DFT results

OFR2 gives a neutral Ti vacancy (next to 1 C and 5 N) in Ti5VC3N3 (Pm) (24-atom cell, from the pure elements) (remark: doubtful: it includes the strain energy of another functional's geometry) an E_form of 4.60 eV.
DFT (LDA) predicts that neutral antisite In on the Sn sublattice in ordered In4.5Ga0.5Sn (P4/mmm, no. 123) (24-atom cell, μ_i = μ_i(pure element)) (remark: doubtful: it includes the strain energy of another functional's geometry) has an E_form of -0.10 eV.
DFT (r2SCAN) gives a neutral Pb-on-Sc antisite in ScPd2Pb (Fm-3m) (32-atom cell, from the pure elements) an E_form of 2.41 eV.
DFT (r2SCAN) gives a neutral vacant Mg site (site 2 of 3) in BiY6Mg5 (Immm, no. 71) (24-atom cell, μ_i = μ_i(pure element)) an E_form of 1.90 eV.
hybrid DFT (HSE06) predicts that a neutral Si vacancy (next to 3 C) in Si7C4Ge3 (R3) (42-atom cell, from the pure elements) (remark: doubtful: it includes the strain energy of another functional's geometry) has an E_form of 3.02 eV.
vdW-DF3-opt2 predicts that a neutral vacant Pd site in In4Pd2Rh (I4/mmm, no. 139) (28-atom cell, μ_i = μ_i(pure element)) (remark: doubtful: it includes the strain energy of another functional's geometry) has an E_form of 0.83 eV.
AM05 gives a neutral vacant Ba site (next to 3 O and 3 S) in Ba3OS2 (P-3m1, no. 164) (24-atom cell, μ_i = μ_i(pure element)) an E_form of 6.88 eV.
SevenNet-l3i5 (machine-learned potential) gives neutral antisite Al on the Ti sublattice in Al2Pt2FeMnTi2 (P-4m2, no. 115) (32-atom cell, μ_i = μ_i(pure element)) an E_form of 0.43 eV.